DFT results

| formula | symmetry | case | theory | remark | result | measured |
|---|---|---|---|---|---|---|
| Ga4NP3 | P-4m2, no. 115 | strained +2.25% in shear between [100] and [001] | GFN1-xTB (tight binding) | - | lowest optical phonon at the zone centre (negative if imaginary) 76.85 cm⁻¹ | - |
| CaH2O2 | P-3m1, no. 164 | +4.5% biaxial strain in (0001), no Poisson relaxation | PBE+D3(BJ) | - | lowest optical phonon at the zone centre (negative if imaginary) 222.8 cm⁻¹; mean electronic relative permittivity 2.658; long-wavelength refractive index (mean over directions) 1.630; birefringence (extraordinary less ordinary index) -0.088 | unstrained CaH2O2 (P-3m1): refractive index 1.574 (at 589 nm); unstrained CaH2O2 (portlandite, P-3m1): size of the birefringence 0.029 (optically negative) |
| Pb3Se2Te | P-3m1 | - | GFN1-xTB (tight binding) | - | lowest optical phonon at the zone centre (negative if imaginary) -48.22 cm⁻¹ | - |
| MgCoO2 | P3m1 | - | DFT-PBE | not the ground state | lowest optical phonon at the zone centre (negative if imaginary) 122.4 cm⁻¹ | - |
| BiCu2InO4 | P2/m, no. 10 | - | MACE-MPA-0 (machine-learned potential) | - | lowest optical phonon at the zone centre (negative if imaginary) 22.71 cm⁻¹ | - |
| Ti2SiN4 | Cc, no. 9 | - | PET-OMat-S (machine-learned potential) | doubtful: it relaxed to a cell whose proportions differ from the given one's by over 8% | lowest optical phonon at the zone centre (negative if imaginary) 90.94 cm⁻¹ | - |
| zirconium(IV) silicate | P63mc, no. 186 | - | rigid-ion Morse (force field) | - | lowest optical phonon at the zone centre (negative if imaginary) 13.67 cm⁻¹ | - |
| iron(II) carbonate | R-3c, no. 167 | under 5 GPa pressure | DFT-PBEsol | - | lowest optical phonon at the zone centre (negative if imaginary) 166.1 cm⁻¹ | - |